Calculated properties

* α-cristobalite SiO2(101) with 4.9 single silanols per nm², Cl atom (in C4H9Cl2HfO; bonded to Hf; one of 2 alike) of the adsorbed product of the step O-HfCl3* + tBuOH → O-HfCl2(OtBu)* + HCl (earlier: HfCl4 binds at O-H and loses Cl as HCl), coverage 0.61 per nm²: HSE06 ΔSCF on r2SCAN+rVV10 geometries (remark: its lab check passed, but had no case like this; the product may have lower forms) core-level Cl 2p3/2 binding energy (from the vacuum level of the adsorbate-free surface, calibrated to one measured line) 204.41 eV